First-principles data

Formula, Method, Shortest distance across [Å], Interface dipole [eV]
B2 HoMg (100)/chalcopyrite CaGeN₂ (001) junction, r²SCAN+rVV10, 2.19, 0.487